First-principles data

According to LDA, WAlO4 (tungsten aluminum oxide) in P2_1/c, monoclinic has a N(E) within ~0.4 eV of EF of 0.472 states/eV per atom.